Computed values

* O<sub>8</sub>P<sub>2</sub>SrTi (C2/c): r2SCAN C46 10.4 GPa
* Y6Si2TeS3 (C2/m): r2SCAN C11 168 GPa, C12 31.6 GPa, C13 31.0 GPa, C22 138 GPa, C23 59.9 GPa, C33 138 GPa
* Mg14CdZnO16 (Pmmm): r2SCAN C44 138 GPa, C55 136 GPa, C66 139 GPa
* Ba2ScAlSe5 (Cmc21): r²SCAN+rVV10 C11 93.8 GPa, C12 25.5 GPa, C13 31.8 GPa, C22 56.5 GPa, C23 33.9 GPa, C33 60.3 GPa
* Hf<sub>6</sub>N (No. 163): r2SCAN C11 218 GPa, C12 104 GPa, C13 76.8 GPa, C33 248 GPa, C44 83.0 GPa, C15 -5.2 GPa
* Ga<sub>4</sub>Pd<sub>3</sub>RhY<sub>2</sub> (No. 115): r2SCAN C11 138 GPa, C12 121 GPa, C13 114 GPa, C33 149 GPa, C44 36.8 GPa, C66 45.3 GPa
* C2H10N2O6P2Zn2 (P21/c): r²SCAN+rVV10 C46 7.9 GPa
* FeAg<sub>4</sub>F<sub>8</sub> (No. 12): r²SCAN+U C11 71.9 GPa, C12 39.6 GPa, C13 30.5 GPa, C22 44.4 GPa, C23 28.2 GPa, C33 42.0 GPa
* SrCaAuAl (Amm2): r2SCAN C44 19.1 GPa, C55 17.2 GPa, C66 20.0 GPa
* SrRhPdP2 (I-4m2): r2SCAN C11 173 GPa, C12 81.5 GPa, C13 89.4 GPa, C33 208 GPa, C44 70.4 GPa, C66 6.6 GPa
* SrRhCuZn (R3m): r2SCAN C11 146 GPa, C12 59.9 GPa, C13 22.4 GPa, C33 94.7 GPa, C44 12.8 GPa, C14 1.6 GPa
* C<sub>4</sub>H<sub>14</sub>CaN<sub>2</sub>O<sub>7</sub> (No. 2): r²SCAN+rVV10 C24 -6.2 GPa, C25 4.3 GPa, C26 3.4 GPa, C34 -2.7 GPa, C35 7.9 GPa, C36 0.4 GPa
* W<sub>2</sub>Sc<sub>2</sub>C<sub>3</sub> (No. 12): r2SCAN C11 301 GPa, C12 84.4 GPa, C13 156 GPa, C22 346 GPa, C23 84.4 GPa, C33 447 GPa
* Au<sub>6</sub>PdCr<sub>2</sub> (No. 12): r2SCAN C11 178 GPa, C12 129 GPa, C13 120 GPa, C22 182 GPa, C23 131 GPa, C33 185 GPa
* YCa<sub>5</sub>Se<sub>6</sub> (No. 12): r²SCAN+rVV10 C11 109 GPa, C12 28.6 GPa, C13 38.5 GPa, C22 110 GPa, C23 38.8 GPa, C33 98.9 GPa
* Ti<sub>2</sub>ZrSb<sub>3</sub> (No. 26): r2SCAN C44 42.2 GPa, C55 83.8 GPa, C66 52.1 GPa